Simulation summary

When As on Si's site next to interstitial H in alpha-quartz SiO2 in P3221 (charge 0, C1 symmetry, local vibrational mode: the 3rd highest of 4, in a phonon gap) is calculated with PBEsol at r2SCAN's lattice (remark: its lab check passed, but had no case like this), the harmonic vibrational wavenumber is 912 cm⁻¹.

We ran r2SCAN+rVV10 on the band of the bend of NH bonded to two Si (the higher in wavenumber of 2 such; one mode per cell) at the reacting site before the step N-H* + Hf(NEtMe)4 → N-Hf(NEtMe)3* + HNEtMe on β-Si3N4(0001) with 6.0 NH2 and 6.0 NH per nm² (1.5 nm² cell) (remark: such values missed their lab check in r2SCAN+rVV10) and found that its ω_harm is 1221 cm⁻¹ and its harmonic vibrational frequency upon H-to-D isotopic substitution is 1052 cm⁻¹.

When a defect pair of a substitutional Ti impurity at the Zr site and an O interstitial in monoclinic zirconia in P2₁/c (charge +2, C1 symmetry, local vibrational mode: the only one) is calculated with HSE06 at r2SCAN's lattice (remark: its lab check passed, but had no case like this), the harmonic vibrational wavenumber is 957 cm⁻¹.

We ran ωB97X-D3(BJ) on gaseous HfFCl2⁺ (singlet, cation of: dichlorofluorohafnium) and found that its vibrational wavenumber in the harmonic approximation (mode 1 out of 6, lowest first) is 88 cm⁻¹, its vibrational wavenumber in the harmonic approximation (mode 2 out of 6, lowest first) is 115 cm⁻¹, its vibrational wavenumber in the harmonic approximation (mode 3 out of 6, lowest first) is 158 cm⁻¹, its vibrational wavenumber in the harmonic approximation (mode 4 out of 6, lowest first) is 452 cm⁻¹, its vibrational wavenumber in the harmonic approximation (mode 5 out of 6, lowest first) is 456 cm⁻¹ and its vibrational wavenumber in the harmonic approximation (mode 6 out of 6, lowest first) is 728 cm⁻¹.

When a defect pair of a substitutional P impurity at the Si site and a C interstitial in 4H-silicon carbide (4H polytype, charge 0, Cs symmetry, local vibrational mode: the 3rd highest of 4, mostly of atoms other than the defect's C and P, in a phonon gap) is calculated with r2SCAN meta-GGA (remark: its lab check passed, but had no case like this), the harmonic vibrational wavenumber is 721 cm⁻¹.

When a defect pair of a substitutional C impurity at the N site and an interstitial H atom in disilicon dinitride oxide in Cmc2₁ (charge 0, C1 symmetry, local vibrational mode: the only one, mainly a stretch of C-H) is calculated with RPBE at r2SCAN's lattice, the harmonic vibrational wavenumber is 2967 cm⁻¹.

When the band of the bend of NH bonded to three Al (the higher in wavenumber of 2 such; 2 modes per cell) at the reacting site before the step N-H* + HfCl4 → N-HfCl3* + HCl on NH₂/H-terminated AlN(10-10) (one NH₂ on each surface Al, one H on each surface N) (0.9 nm² cell) is calculated with DFT (PBEsol), the harmonic vibrational frequency (intensity-weighted average) is 999 cm⁻¹.

When the band of the Si-Cl stretch of Cl bonded to Si (mixed with the motion of the slab's own bonds; one mode per cell) at the reacting site before the step Cl* + H* → HCl(g) (with both atoms from the first of two neighbouring top atoms that aren't dimerised (SiH-Cl and SiH-H); each site atom also has an outer H) on otherwise hydrogen-saturated 2×1 silicon (001) surface (2.4 nm² cell) is calculated with r2SCAN+rVV10, the ω_harm is 533 cm⁻¹ and the harmonic vibrational frequency upon H-to-D isotopic substitution is 525 cm⁻¹.

When gaseous WHF2⁺ (triplet, cation of: difluorohydridotungsten) is calculated with ωB97X-D3(BJ), the vibrational wavenumber in the harmonic approximation (mode 1 out of 6, lowest first) is 155 cm⁻¹, the vibrational wavenumber in the harmonic approximation (mode 2 out of 6, lowest first) is 168 cm⁻¹, the vibrational wavenumber in the harmonic approximation (mode 3 out of 6, lowest first) is 680 cm⁻¹, the vibrational wavenumber in the harmonic approximation (mode 4 out of 6, lowest first) is 814 cm⁻¹, the vibrational wavenumber in the harmonic approximation (mode 5 out of 6, lowest first) is 819 cm⁻¹ and the vibrational wavenumber in the harmonic approximation (mode 6 out of 6, lowest first) is 2145 cm⁻¹.

When a defect pair of a substitutional C impurity at the O site and an O monovacancy in bixbyite indium oxide (charge 0, C1 symmetry, local vibrational mode: the only one found about its light atoms) is calculated with PBEsol at r2SCAN's lattice (remark: its lab check passed, but had no case like this; the defect has a further local mode, which wasn't calculated), the harmonic vibrational wavenumber is 720 cm⁻¹.

When gaseous TeBr2 (name: tellurium dibromide) is calculated with ωB97X-D3(BJ), the vibrational wavenumber in the harmonic approximation (mode 1 out of 3, lowest first) is 88 cm⁻¹, the vibrational wavenumber in the harmonic approximation (mode 2 out of 3, lowest first) is 280 cm⁻¹ and the vibrational wavenumber in the harmonic approximation (mode 3 out of 3, lowest first) is 285 cm⁻¹.

We ran rev-vdW-DF2 on the band of the rock of CH3 bonded to N (the 2nd highest in wavenumber of 3 such; 3 modes per cell) at the reacting site after the step SiMe3(NMe2) → SiMe3* + NMe2* on (-111)-oriented monoclinic HfO₂ with a bare surface (1.3 nm² cell) (remark: such values missed their lab check in r2SCAN+rVV10; the product may have lower forms) and found that its harmonic vibrational frequency (intensity-weighted average) is 1091 cm⁻¹.

When a defect pair of a substitutional C impurity at the Al site and an O monovacancy in α-alumina (charge +1, C1 symmetry, local vibrational mode: the highest of 2, mainly a stretch of O-C) is calculated with r2SCAN meta-GGA (remark: its lab check passed, but had no case like this), the harmonic vibrational wavenumber is 1159 cm⁻¹, the harmonic vibrational wavenumber after ¹²C → ¹³C isotopic substitution of the defect's C is 1132 cm⁻¹ and the harmonic LVM frequency with one ¹⁶O located 1.33 Å from the defect C replaced by ¹⁸O is 1139 cm⁻¹.

We ran rev-vdW-DF2 on the band of the antisymmetric C-H stretch of CH3 bonded to N (2 modes per cell) at the reacting site before the step NMe2* + H* → HNMe2 (earlier: HNMe2 dissociates at a bond to H) on uncovered (0001) face of ruthenium (1.0 nm² cell) (remark: such values missed their lab check in r2SCAN+rVV10) and found that its harmonic vibrational frequency (intensity-weighted average) is 2952 cm⁻¹.

We ran ωB97X-D3(BJ) on gaseous TiFCl⁻ (doublet, anion of: chlorofluorotitanium) (remark: a ground state's spin is unsure) and found that its vibrational wavenumber in the harmonic approximation (mode 1 out of 4, lowest first) is 32 cm⁻¹, its vibrational wavenumber in the harmonic approximation (mode 2 out of 4, lowest first) is 43 cm⁻¹, its vibrational wavenumber in the harmonic approximation (mode 3 out of 4, lowest first) is 322 cm⁻¹ and its vibrational wavenumber in the harmonic approximation (mode 4 out of 4, lowest first) is 594 cm⁻¹.

When the band of the antisymmetric deformation of CH3 bonded to N (mixed with the antisymmetric deformation of CH3 bonded to C; scissor of CH2 bonded to C and N; 6 modes per cell) at the reacting site after the step O-H* + Hf(NEtMe)4 → O-Hf(NEtMe)3* + HNEtMe on Ge(100)-(2×1), with one OH and one H on each dimer, and every OH on the same side of the row (1.3 nm² cell) is calculated with r2SCAN+rVV10 (remark: the product may have lower forms), the harmonic vibrational frequency (intensity-weighted average) is 1478 cm⁻¹ and the harmonic vibrational frequency upon H-to-D isotopic substitution is 1061 cm⁻¹.